Calculated properties

rhombohedral KSc₃Zr₂S₆ (R-3m, rhombohedral) by r2SCAN meta-GGA → formation energy from the elements -1.9 eV atom⁻¹
Nb2B2As (Pmmn) by r2SCAN meta-GGA → formation energy from the elements -0.6 eV atom⁻¹
rhombohedral MgSc₈In₂₂TcS₄₈ (R3, rhombohedral) by r2SCAN meta-GGA → formation energy from the elements -1.1 eV atom⁻¹
triclinic Ag₅Hf₂F₁₃ (P1, triclinic) by r2SCAN+rVV10 → formation energy from the elements -2.6 eV atom⁻¹
AgCuBeSiTe4 (I-4) by HSE06+D3 → formation energy from the elements -0.2 eV atom⁻¹
rhombohedral ZnAlAsSe (R3m, rhombohedral) by r2SCAN+rVV10 → formation energy from the elements -0.7 eV atom⁻¹
β-ZnP₂O₆ by r2SCAN meta-GGA → formation energy from the elements -2.2 eV atom⁻¹; vs experiment: ZnP2O6 (phase not stated): formation enthalpy -2.399 eV/atom (single crystal, 298.15 K)
cubic VReFeSi (F-43m, cubic) by r2SCAN meta-GGA → formation energy from the elements -0.3 eV atom⁻¹